Calculated properties

Crystal; Space group; Case; Functional; Remark; Ionization potential [eV]
BiAsTe3; No. 11; (100) surface, Te-terminated, with AsTe beneath, from the bulk band edges; HSE06 hybrid DFT; -; 5.31
SnZn2SiP4; No. 82; (001) surface, terminated by half a layer of P, with ZnSn beneath, from the bulk band edges; HSE06 hybrid DFT; -; 5.75
C4H3KN2O4; No. 15; (010) surface, O-terminated, with C beneath, from the bulk band edges; HSE06 hybrid DFT; -; 6.72
K3DyAs2S8; C2/c; (010) surface, ending in half a plane of K over KS2, from the bulk band edges; r²SCAN+rVV10; 4f levels left out; 4.78
ZnNiP4O12; C2/c; (001) surface, ending in 2 O over O, from the bulk band edges; HSE06 hybrid DFT; -; 10.51
perovskite YGaO3; Pnma; (110) surface, ending in O over half a plane of O and Y, from the bulk band edges; r2SCAN meta-GGA; -; 7.33
UPb2TeO8; No. 14; (100) surface, terminated by half a layer of Pb, with 2 O beneath, from the bulk band edges; HSE06 hybrid DFT; -; 5.82
Cs2Li3GaO4; Ibam; (010) surface, ending in Li over Cs, from the bulk band edges; HSE06 hybrid DFT; -; 3.52
Ti2La2O7; No. 36; (110) surface, O-terminated, with Ti and O beneath, from the bulk band edges; r2SCAN meta-GGA; -; 6.18
cubic BaF2; Fm-3m; (110) surface, ending in BaF2 over BaF2, from the bulk band edges; HSE06 hybrid DFT; -; 8.11
rhombohedral As2Te3; -; (0001) surface, Te-terminated, with As beneath, from the bulk band edges; r²SCAN+rVV10; -; 4.78
AlYGeO5; No. 55; (100) surface, terminated by half a layer of Al2O2, with 2 O beneath, from the bulk band edges; r2SCAN meta-GGA; -; 6.51
CoCu2Sr2O2S2; No. 139; (103) surface, CoO-terminated, with Sr beneath, from the bulk band edges; r2SCAN meta-GGA; -; 3.91
Ag3In2P3O12; No. 15; (100) surface, O-terminated, with O and O beneath, from the bulk band edges; HSE06 hybrid DFT; -; 7.35
SrP2; No. 14; (11-1) surface, P-terminated, with P, Sr and P beneath, from the bulk band edges; HSE06 hybrid DFT; -; 3.98
In7Se10; No. 155; (11-20) surface, Se-terminated, with 2 Se beneath, from the bulk band edges; r²SCAN+rVV10; -; 5.97